{"compound": "uncovered (0001) face of ruthenium", "system": "surface Ru atom (bonded to 9 Ru, and to Cl of the adsorbate; level with the adsorbate-free surface's top heavy atom; one of 2 alike) beside intact adsorbed SiMe2Cl2, adsorbed at a surface density of 0.99 × 10¹⁴ per cm²", "method": "PBEsol ΔSCF on r2SCAN+rVV10 geometries", "remark": "its lab check passed, but had no case like this; at best metastable, as a reacted form is lower", "core-level Ru 3d5/2 binding energy (from the Fermi level, calibrated to one measured line) [eV]": 279.73, "core-level Ru 3d5/2 binding-energy shift (relative to the substrate's own line) [eV]": -0.26}
{"compound": "(111)-oriented CoSi₂ with a bare surface ending in the atomic planes Si, Co, Si", "system": "Ru atom (bonded to 4 O, and to Co of the surface) of intact adsorbed RuO4, adsorbed at a surface density of 0.91 × 10¹⁴ per cm²", "method": "RPBE ΔSCF on r2SCAN+rVV10 geometries", "remark": "its lab check passed, but had no case like this; partly dissociated, with a bond stretched by over 18%; may be in another magnetic state; its calibration, in a metal, may not carry over; at best metastable, as a reacted form is lower; a bond of the surface opens; less sure for a transition metal in a compound", "core-level Ru 3d5/2 binding energy (from the Fermi level, calibrated to one measured line) [eV]": 280.01}